Si-I, substitutional Mg, in its lowest form at each charge by DD-r2SCAN (remark: the spin is unsure) → (+/0) level relative to the valence band maximum 0.20 eV, pressure coefficient of the (+1/0) charge transition level with respect to the valence band edge -5 meV/GPa, pressure coefficient of E$_{C}$ − ε(+1/0) -12 meV/GPa; vs measured: Si (Fd-3m): defect level below the conduction band = 0.11 eV (for Mg, donor)
3C-SiC (space group F-43m), interstitial P by hybrid DFT (HSE06) (remark: a lower state may be missing; a charge may not be stable; this method missed its lab check) → (2+/+) level relative to the valence band maximum 1.21 eV, (2+/+) level's depth below the conduction band minimum 1.02 eV
β-Si3N4 (space group P63/m), Sn on Si's site by DD-RSH-CAM → (0/2-) level relative to the valence band maximum 5.08 eV, (0/2-) level's depth below the conduction band minimum 1.80 eV
m-ZrO$_{2}$, interstitial Ti by r2SCAN with HSE06 band edges (remark: a lower state may be missing; less sure for a partly filled d or f shell; a charge may not be stable; the host's gap may be too narrow) → (+/0) level relative to the valence band maximum 4.45 eV, (+/0) level's depth below the conduction band minimum 0.76 eV, (0/-) level relative to the valence band maximum 4.63 eV, (0/-) level's depth below the conduction band minimum 0.58 eV, (-/2-) level relative to the valence band maximum 4.97 eV, (-/2-) level's depth below the conduction band minimum 0.24 eV
freestanding 2H-MoTe$_{2}$ monolayer with neighboring Mo and Te vacancies by r2SCAN+rVV10 (remark: such values missed their lab check) → (+/0) level relative to the valence band maximum 0.04 eV, (+/0) level's depth below the conduction band minimum 1.13 eV, ε(+1/0) − E$_{vac}$ -5.04 eV, (0/-) level relative to the valence band maximum 0.62 eV, (0/-) level's depth below the conduction band minimum 0.56 eV, ε(0/-1) − E$_{vac}$ -4.46 eV
ordered In$_{0.75}$Al$_{0.25}$As (space group P-43m, cubic), Cu substitutional on Al, an ordered alloy by DD-RSH-CAM (remark: spin-orbit coupling matters here, and is left out; may be too deep; less sure for a partly filled d or f shell; a charge may not be stable; this method missed its lab check) → (-/2-) level relative to the valence band maximum 1.06 eV, (-/2-) level's depth below the conduction band minimum 0.09 eV
substitutional Cl on the Se site in freestanding GaSe monolayer by rev-vdW-DF2 (remark: such values missed their lab check) → (+/0) level relative to the valence band maximum 1.45 eV, (+/0) level's depth below the conduction band minimum 0.41 eV, ε(+1/0) − E$_{vac}$ -4.56 eV, (0/-) level relative to the valence band maximum 1.56 eV, (0/-) level's depth below the conduction band minimum 0.30 eV, ε(0/-1) − E$_{vac}$ -4.46 eV
alpha-quartz SiO$_{2}$, Sn substitutional on Si by r2SCAN with HSE06 band edges + a polaron self-interaction correction (remark: the host's gap may be too narrow) → (+/0) level relative to the valence band maximum 0.91 eV, (+/0) level's depth below the conduction band minimum 6.88 eV
HfO2 (space group Pca21), vacancy of O next to interstitial H, in its lowest form at each charge by DFT (r2SCAN) (remark: its two charges lie on unlike sites or axes; not checked against measurements) → (-/3-) level relative to the valence band maximum 4.72 eV, pressure coefficient of the (-1/-3) charge transition level with respect to the valence band edge 20 meV/GPa, pressure coefficient of E$_{C}$ − ε(-1/-3) -9 meV/GPa
zinc-blende SiGe (space group F-43m), W on Si's site, an ordered alloy, net spin 2 μB at charge 0 and 1 μB at charge -1 by DD-r2SCAN (remark: the same atoms are lower as another defect; the spin is unsure) → (0/-) level relative to the valence band maximum 1.07 eV, (0/-) level's depth below the conduction band minimum 0.03 eV
an adatom of Au on free-standing monolayer SnSe (puckered) by r2SCAN+rVV10 (remark: one charge is never the lowest in HSE06 (negative U); such values missed their lab check) → (+/0) level relative to the valence band maximum 0.89 eV, (+/0) level's depth below the conduction band minimum 0.50 eV, ε(+1/0) − E$_{vac}$ -3.76 eV, (0/-) level relative to the valence band maximum 0.71 eV, (0/-) level's depth below the conduction band minimum 0.68 eV, ε(0/-1) − E$_{vac}$ -3.94 eV
zinc-blende CdS (space group F-43m), interstitial Si by r2SCAN with HSE06 band edges (remark: a lower state may be missing; the guest may have taken a host atom's site; an unsure finite-size correction) → (4+/2+) level relative to the valence band maximum 0.98 eV, (4+/2+) level's depth below the conduction band minimum 1.13 eV